First-principles data

Formula; Space group; System; experiment; Theory; Remark; Result
Ca3MgO4; Pmmm; (001) surface, ending in half a plane of CaO over Ca, from the bulk band edges; -; r2SCAN; -; E_vac − E_VBM 4.32 eV
(001)-oriented PdGa5 surface; I4/mcm, No. 140; top layer half a layer of Ga, then 2 Ga; -; r2SCAN; -; surface energy σ 0.85 J m-2
SrTeO3·H2O; P21/c, No. 14; -; -; r2SCAN+rVV10; -; calculated band gap 4.28 eV
m-ZrO2; -; Ti-Ge pair (Ti(Zr)–Ge(Zr)); -; r2SCAN; -; E_rel (lowest found at r = 4.56 Å, q = 0, zero at the nearest pair) 0.16 eV
RbTlPbS2; C2/m; -; -; r2SCAN+rVV10; -; "energy above the ground-state hull 90 meV per atom; crystal binding energy relative to isolated atoms 3.22 eV per atom; D_calc 5.73 g/cc; ΔE_f with SOC -0.680 eV per atom"
wurtzite CoO; P63mc; -; CoO (Fm-3m): formation enthalpy -237.9 kJ/mol; r2SCAN+U; -; formation energy from the elements -1.23 eV per atom
TlAgTe; Pnma; I on Te's site; -; r2SCAN+rVV10 with HSE06 band edges; -; "(1+/0) level relative to the valence band maximum 1.08 eV; (1+/0) level's depth below the conduction band minimum 0.00 eV"
Cu2HfTe2Se; C2/m, No. 12; Hf on the Cu site (Hf(Cu)), Wyckoff site 4i, x = 0.05, y = 0, z = 0.16; -; r2SCAN with HSE06 band edges; -; "number of unpaired electrons per defect of charge +2 1; number of unpaired electrons per defect of charge 0 1"
SiAsTe3; R-3, No. 148; H interstitial defect (H(i)); -; DD-RSH-CAM; -; "(1+/1−) level relative to the valence band maximum 0.18 eV; (1+/1−) level's depth below the conduction band minimum 0.77 eV"
(001)-oriented CoPd surface; Cmcm, No. 63; top layer CoPd, then CoPd; -; r2SCAN; -; "Co surface-atom displacement along the outward normal, referenced to the slab center -0.01 Å; Pd surface-atom displacement along the outward normal, referenced to the slab center -0.06 Å"
BaAl(BO3)F2; P-62c, No. 190; substitutional vanadium impurity at the Al site; -; HSE06; -; "(1−/2−) level relative to the valence band maximum 8.18 eV; (1−/2−) level's depth below the conduction band minimum 0.12 eV"
Ag2HgSiS4; Pmn21, No. 31; Si vacancy (V(Si)), under the most favorable growth conditions for the defect; -; r2SCAN with HSE06 band edges; further charges may be stable; formation energy with the Fermi level at midgap 1.89 eV
HfZrO4; Pc, No. 7; Mg-La pair (Mg(Hf)–La(Zr)), ordered alloy structure; -; r2SCAN; -; metastable (2−/3−) level relative to the valence band maximum 0.74 eV
(10-14)-oriented AgIrF6 surface; R-3, No. 148; top layer F, then F, from the bulk band edges; -; r2SCAN; -; E_vac − E_VBM 7.41 eV
WC-type NbN; P-6m2; dilute W solute; -; r2SCAN; "it replaces Nb; with a chemical potential of -1.63 eV for the replaced atom"; impurity solution energy relative to its pure element -0.09 eV
(100)-oriented CaY2O4 surface; Fd-3m, No. 227; top layer half a layer of Ca, then 2 O, from the bulk band edges; -; HSE06; -; E_vac − E_VBM 5.98 eV